[r2SCAN with HSE06 band edges] luzonite AlGa3As4 (P-43m), yttrium-on-aluminum substitution (Y_Al), chemically ordered alloy: only stable charge = 0.00 e
[r²SCAN] diffusion of the pair of substitutional P and a vacancy on Al sites along the coincidence interface of Al3Sc(111) with O-terminated α-quartz SiO2(0001), near-coincidence 3:4 cell, rotated through 30°, SiO2 layer under 1.7% and 1.7% in-plane strain (remark: this method missed its lab check; an idealized interface; a lower structure may exist): migration barrier (along [10-1]) = 2.90 eV, migration barrier (along [-12-1]) = 2.90 eV, migration barrier in the easiest direction minus the bulk's = 1.61 eV, migration barrier in the easiest direction minus the bulk's, plus the segregation energy = -1.44 eV
[PW6B95-D3(BJ)//ωB97X-D3(BJ)] gas-phase reaction Sn(CH3)2Cl2 + HCl → Sn(CH3)Cl3 + CH4: reaction enthalpy at 298 K = -95.8 kJ/mol
[LAK on r2SCAN geometries] amorphous Ga-Zn oxide (Ga:Zn = 1:1), Zn atom (bonded to 4 O; 2.92 Å from the defect) at interstitial H (charge -1; as H on metal; nearest metals Ga at 1.5 Å, Zn at 2.1 Å, Ga at 2.7 Å, Zn at 2.9 Å and Ga at 3.1 Å) (remark: such values missed their lab check; a learned potential made the glass; usually not the lowest form at this charge): quadrupole coupling C_Q of ⁶⁷Zn = 20.8 MHz
[HSE06] interstitial C near the interface of SiO2 on the polar faces of 4H-SiC (model 3), 0.6 Å into the amorphous SiO2 from interface 2, the C face, (000-1), of 4H-SiC against SiO2, bonded to 1 C + 1 O at charge +2, bonded to 1 C + 1 H + 2 Si at charge -2 (remark: one site in one model; includes a wider rearrangement of the stack; the defect moves or rebonds away from this site; this method missed its lab check): transition level above valence band of 4H-SiC (0/-1) = 2.78 eV, transition level below conduction band of 4H-SiC (0/-1) = 0.36 eV, transition level above valence band of amorphous SiO2 (0/-1) = 5.40 eV, transition level below conduction band of amorphous SiO2 (0/-1) = 2.08 eV
[HSE06] W_Ga accompanied by added H near the interface of an a-SiO2 layer on a-InGaZnO4 (model #2), distance from interface 1 into the amorphous InGaZnO4: 6.8 Å (remark: one site in one model; includes a wider rearrangement of the stack; an unsure charge correction; not checked against measurements): binding energy (positive if bound) relative to a free H atom (Fermi level at the VBM of amorphous InGaZnO4) = 5.29 eV, binding energy (positive if bound) relative to a free H atom (Fermi level at mid-gap of amorphous InGaZnO4) = 3.98 eV, binding energy (positive if bound) relative to a free H atom (Fermi level at the CBM of amorphous InGaZnO4) = 2.66 eV
[r2SCAN + T-matrix and Boltzmann transport] rhombohedral GaInZnO4 (R3m), cobalt-on-zinc substitution (Co_Zn), ordered supercell, charge state 0, 3 unpaired spins, 1E+20 defects/cc, isotropic average (remark: this method missed its lab check; leaves out scattering by the defect's spin or reorientation; the real, disordered material conducts heat much less well): lattice thermal conductivity at 200 K = 41.6 W/(m K), lattice thermal conductivity at 400 K = 16.6 W/(m K), lattice thermal conductivity at 600 K = 10.3 W/(m K)
[r2SCAN with a full core hole] amorphous Ga-Zn oxide (Ga:Zn = 2:1), O atom (neighbours Ga at 1.83 Å (which has 4 O), Ga at 1.87 Å (4 O), Zn at 2.00 Å (4 O)), defect-free, quenched sample 5, 1 eV broadening, energy scale calibrated to ZnO's measured peak (remark: such values missed their lab check; a learned potential made the glass): onset of the O K-edge absorption (where the cross-section reaches 0.25 Mb) = 532.63 eV, centroid of the O K-edge absorption (over 528 to 548 eV) = 538.49 eV, peak energy of the O K-edge absorption (1st of 4 peaks) = 536.0 eV, peak energy of the O K-edge absorption (2nd of 4 peaks) = 537.8 eV, peak energy of the O K-edge absorption (3rd of 4 peaks) = 541.0 eV, peak energy of the O K-edge absorption (4th of 4 peaks) = 546.3 eV
[PBEsol] bare (0001)-oriented Ru, band of the skeletal bend at W bonded to five F and three Ru (mixed with the Ru-F stretch of F bonded to Ru and W; the lower in wavenumber of 2 such; one mode per cell) at the reacting site before the step WF5* → WF4* + F* (earlier: WF6 dissociates at its bond to F), 1.0 nm² supercell (remark: not checked against measurements): infrared intensity (per cell, field normal to the surface) = 10 km/mol
[DD-PBE0 on HSE06 geometries] wurtzite AlN (P63mc), Ti on Al's site next to Zn on Al's site, charge +1, spin 1/2, about Cs symmetry, nucleus: Ti with 4 N at 1.89 to 1.93 Å, part of the defect, 4.95 Å from the atom with the most spin (remark: not checked against measurements): quadrupole coupling eQVzz/h of ⁴⁷Ti = 11.6 MHz
[LAK with a full core hole on r2SCAN geometries] amorphous In-Ga-Zn-O (In:Ga:Zn = 3:2:1), O atom (neighbours In at 2.01 Å (which has 5 O), In at 2.11 Å (5 O), In at 2.19 Å (5 O); 2.63 Å from the defect) at an O vacancy (charge +2; the missing O was bonded to 3 In and 1 Ga; nearest metals In at 2.3 Å, In at 2.4 Å, Ga at 2.4 Å, In at 2.5 Å and Ga at 3.7 Å), 1 eV smearing, energy calibration from the experimental ZnO peak position (remark: not checked against measurements; a learned potential made the glass): peak cross-section of the O K-edge absorption (1st of 4 peaks) = 0.31 Mb, peak cross-section of the O K-edge absorption (2nd of 4 peaks) = 0.89 Mb, peak cross-section of the O K-edge absorption (3rd of 4 peaks) = 0.66 Mb, peak cross-section of the O K-edge absorption (4th of 4 peaks) = 0.36 Mb
[HSE06 ΔSCF on r2SCAN+rVV10 geometries] bare amorphous Al2O3 substrate, surface Al atom (bonded to 5 O, and to F of the adsorbate; 0.9 Å below the adsorbate-free surface's top heavy atom) beside intact adsorbed WF6, θ = 0.90 nm⁻² (remark: its lab check passed, but had no case like this; one small patch, and a learned potential made the glass; partly dissociated, with a bond stretched by over 18%; its calibration, in a metal, may not carry over; at best metastable, as a reacted form is lower): core-level Al 2p3/2 binding energy (from the vacuum level of the adsorbate-free surface, calibrated to one measured line) = 80.32 eV
[r²SCAN] added Sb atom in a-TiB2, geometry-optimized from the largest cavities, site average (remark: a learned potential made the glass): Bader charge of Sb (at the easiest hop's saddle) = -0.26 e, Bader volume of Sb (at the easiest hop's saddle) = 21.3 Å³, magnetic moment of Sb (at the easiest hop's saddle) = 0 μB, distance from Sb to its nearest atom (at the easiest hop's saddle) = 2.22 Å
[r2SCAN with half a core hole] amorphous In-Zn-O with In:Zn = 5:1, O atom (neighbours In at 2.10 Å (which has 5 O), In at 2.16 Å (6 O), In at 2.23 Å (6 O), In at 2.38 Å (6 O)), defect-free melt-quenched model 7, after rearrangement to a lower-energy configuration, 1 eV broadening, energies calibrated against the measured peak of ZnO (remark: such values missed their lab check; a learned potential made the glass): onset of the O K-edge absorption (where the cross-section reaches 0.25 Mb) = 531.19 eV, centroid of the O K-edge absorption (over 528 to 548 eV) = 538.27 eV, peak energy of the O K-edge absorption (1st of 3 peaks) = 533.4 eV, peak energy of the O K-edge absorption (2nd of 3 peaks) = 535.8 eV, peak energy of the O K-edge absorption (3rd of 3 peaks) = 539.6 eV
[r2SCAN+rVV10] rearranged OH-bearing amorphous Ta2O5 surface at an adsorbed HCl coverage of 3.1 nm⁻², surface unit cell of 1.27 nm² (remark: from a provisional projection; one patch of a glass that a learned potential made; the starting surface has a lower form): mean Cl-Ta ICOHP (added Cl bonded to 1 Ta) = -4.66 eV, mean Cl-Ta bond order ICOBI (added Cl bonded to 1 Ta) = 0.76
[r²SCAN] amorphous In-Ga-O with In:Ga = 1:2, Ga atom (bonded to 6 O; to 5 O without the defect; 2.49 Å from the defect) at interstitial H (charge -1; as a hydroxyl; nearest metals Ga at 2.5 Å, Ga at 2.5 Å, Ga at 2.5 Å, Ga at 2.6 Å and In at 2.8 Å) (remark: not checked against measurements; a learned potential made the glass; metals trap two of the electrons, and in HSE06 such forms are almost never as stable as charge +1; includes a lasting rearrangement of the glass; without the cell's charged background, about 0.2 eV higher per unit of positive charge; with the core hole its sign may differ): initial-state Ga 1s binding-energy shift (relative to its element's mean in the defect-free film) = -0.49 eV, initial-state Ga 1s binding-energy shift (relative to the same atom without the defect) = -0.14 eV
[HSE06] rutile TiO2 (P42/mnm), oxygen vacancy defect (v_O), charge 0, spin 1, about C1 symmetry, nucleus: O with 3 Ti at 1.87 to 2.00 Å, 9.32 Å from the atom with the most spin (remark: the sign means little, as η is near 1): quadrupole coupling eQVzz/h of ¹⁷O = -1.32 MHz, field-gradient asymmetry η = 0.97
[TASK] V_Ga close to the interface of Al2O3 on the Ga-terminated (001) face of GaAs, interface 1 (Al2O3 on the upper cation-terminated (001) face of GaAs), 0.1 Å into GaAs, bonded to 2 As + 3 O (remark: one site in one model; includes a wider rearrangement of the stack; the defect moves or rebonds away from this site; not converged with the cell's size; the same calculation in HSE06 missed its lab check): effective correlation energy U (charge 0) = 0.36 eV
[binary-encounter-Bethe (BEB) theory on G0W0 levels//ωB97X-D3(BJ)] gaseous PhNHMe, name: N-methylaniline (remark: not checked against measurements): total electron-impact ionization cross section at 50 eV = 19.0 Å², total electron-impact ionization cross section at 70 eV = 20.0 Å², total electron-impact ionization cross section at 100 eV = 19.3 Å², total electron-impact ionization cross section at 200 eV = 15.2 Å², total electron-impact ionization cross section at 500 eV = 8.88 Å², total electron-impact ionization cross section at 1000 eV = 5.37 Å²
[HSE06] zircon (ZrSiO4), phosphorus–vacancy complex (P_Si–v_Zr), charge 0, spin 1/2, about C1 symmetry, nucleus: Zr with 8 O at 1.97 to 2.38 Å, 2.38 Å from the atom with the most spin (remark: this charge is never the stable one; the isotropic part is numerically unsure by about 3 MHz; the isotropic part lacks core polarization): principal ⁹¹Zr hyperfine value (smallest in size) = 6.95 MHz, principal ⁹¹Zr hyperfine value (middle in size) = 7.27 MHz, principal ⁹¹Zr hyperfine value (largest in size) = 8.06 MHz
[r2SCAN+rVV10] OH-terminated α-cristobalite SiO2(101) with 4.9 single Si-OH groups per nm², band of the O-H stretch of hydrogen-bonded OH bonded to Si (one mode per cell) at the reacting site before the step O-HfCl(OH)2* + H2O → O-Hf(OH)3* + HCl (earlier: HfCl4 binds at O-H and loses Cl as HCl, then H2O replaces the grafted group's Cl with OH, releasing HCl (twice)), 1.6 nm² supercell (remark: such values missed their lab check in r2SCAN+rVV10): harmonic wavenumber = 3411 cm-1, harmonic wavenumber with D in place of H = 2489 cm-1
[r²SCAN] amorphous In-Ga-O with In:Ga = 1:1, Ga atom (bonded to 4 O; 2.35 Å from the defect) at an O vacancy (charge +2; the missing O was bonded to 1 In and 2 Ga; nearest metals Ga at 2.1 Å, In at 2.3 Å, Ga at 2.4 Å, Ga at 3.0 Å and In at 3.5 Å) (remark: not checked against measurements; a learned potential made the glass; without the cell's charged background, about 0.2 eV higher per unit of positive charge; with the core hole its sign may differ): initial-state Ga 1s binding-energy shift (relative to its element's mean in the defect-free film) = 0.20 eV, initial-state Ga 1s binding-energy shift (relative to the same atom without the defect) = 0.30 eV
[PBEsol ΔSCF on HSE06 geometries] amorphous Al2O3 on amorphous InGaZn4O7, Zn atom (bonded to 4 O at 1.92 to 2.02 Å; 4.3 Å from the defect's centre; 5.1 Å into the amorphous InGaZn4O7 from the interface) at N on O's site with added H (charge +3; spin moment 1 μB; 5.8 Å into the amorphous InGaZn4O7 from the interface) in a stack (remark: atoms' shifts narrowly missed their lab check; one small model of the interface; the mean of any spin-split line; includes a wider rearrangement of the stack; atoms move off their sites): core-level Zn 2p binding-energy shift (relative to the mean line inside the amorphous InGaZn4O7 without the defect) = 0.65 eV
[PBEsol on HSE06 geometries] C (Fd-3m), Y on C's site, charge +2, spin 3/2, about C3v symmetry, nucleus: Y with 12 C at 2.00 to 2.61 Å, part of the defect, 2.0 Å from the atom with the most spin (remark: hardly checked against measurements for such a metal; the ground state is unsure; the orbital term is left out, and may be large; the isotropic part lacks core polarization): isotropic ⁸⁹Y hyperfine coupling a = -196 MHz, axial ⁸⁹Y hyperfine coupling b (A∥ = a + 2b) = 3.03 MHz
[r²SCAN] oxygen vacancy near the SiO2/Ge(001) interface, within a-SiO2, 4.0 Å beyond interface 2, first shell of 2 Si (remark: one site in one model; shallow levels aren't counted): stable charge across the gap of Ge = 0.00 e
[r2SCAN on HSE06 geometries] monoclinic ZrO2 (P21/c), hafnium–lanthanum complex (Hf_Zr–La_Zr), charge 0, spin 1/2, about C1 symmetry, nucleus: Zr with 7 O at 2.03 to 2.33 Å, 3.9 Å from the atom with the most spin (remark: a lower, rearranged state exists): quadrupole coupling eQVzz/h of ⁹¹Zr = 22.1 MHz, net spin on the atom (in its Voronoi cell) = 0.004 electrons
[RPBE//rev-vdW-DF2] surface reaction HCHO(a) → HCO(a) + H(a) on the Si termination of HfSi(210) (unit cell axes b < c < a): activation barrier from the adsorbed reactant = 0.85 eV, energy of the transition state relative to the gas-phase reactant = -0.35 eV
[LC-ωPBE-D3(BJ)/SMD//B3LYP-D4] cleavage of the Si–Cl bond in the Si(SiH3)3–Cl cluster model of halogen-etched silicon by HF2⁻ in aqueous solution, with 6 extra explicit water molecules and 1 M etchant, via an associative route (remark: this method missed its lab check): Gibbs energy of the reactant complex relative to the separated reactants (25 °C) = 24.4 kJ/mol, Gibbs energy of the intermediate relative to the separated reactants (adduct, 25 °C) = 4.5 kJ/mol, Gibbs energy of the product complex relative to the separated reactants (25 °C) = -14.0 kJ/mol
[harmonic transition-state theory on r2SCAN+rVV10//rev-vdW-DF2] reaction Ni(CH2CHCH2)(Cp)* → Ni(cyclo[CCHCHCHCH])(CH2CHCH2)* + H* on Al/Ni-terminated NiAl(110) precovered with 4.3 C2H5 per nm², 0.94 nm² surface supercell (remark: the same calculation in rev-vdW-DF2 missed its lab check on clean surfaces' barriers; the layer rearranges into a higher form than its reference, and a lower one may exist; may be too fast, as any rise to the separated fragments isn't counted): log10 of the forward rate constant in s⁻¹ (200 °C) = 3.8, log10 of the forward rate constant in s⁻¹ (300 °C) = 5.2, log10 of the forward rate constant in s⁻¹ (400 °C) = 6.2, log10 of the reaction probability per collision from the gas (300 °C, if the layer doesn't block it) = -6.2
[PBEsol (partly with r2SCAN force constants) + T-matrix and Boltzmann transport] wurtzite InN, titanium-on-indium substitution (Ti_In), [defect] = 1×10²⁰ cm⁻³, q = +1, ignoring scattering from mobile carriers (remark: the same calculation in r2SCAN missed its lab check on dopants that give free carriers; the defect's scattering is probably a little low; from a small supercell, whose images affect the defect strongly; the host's gap nearly or wholly closes in this functional): mean phonon-defect scattering rate from the force-constant change alone (0.5 THz) = 0.0038 ns⁻¹, mean phonon-defect scattering rate from the force-constant change alone (1 THz) = 0.082 ns⁻¹, mean phonon-defect scattering rate from the force-constant change alone (1.5 THz) = 0.61 ns⁻¹, mean phonon-defect scattering rate from the force-constant change alone (2 THz) = 2.8 ns⁻¹, mean phonon-defect scattering rate from the force-constant change alone (3 THz) = 24 ns⁻¹, mean phonon-defect scattering rate from the force-constant change alone (4 THz) = 38 ns⁻¹
[RPBE] diffusion of the pair of substitutional P and a vacancy on Si sites in bulk C54 TiSi2 (remark: the same calculation in r2SCAN missed its lab check): migration barrier = 0.60 eV
[rev-vdW-DF2] C2H5 adsorbed on Mo(110) precovered with 4.5 N(CH3)2 per nm², 1.12 nm² cell (remark: the layer rearranges into a higher form than its reference, and a lower one may exist): shortest bond from adsorbate C to surface Mo = 2.23 Å, shortest bond from adsorbate H to surface Mo = 2.11 Å, longest C-H bond length within the adsorbate = 1.15 Å, C-C bond length within the adsorbate = 1.52 Å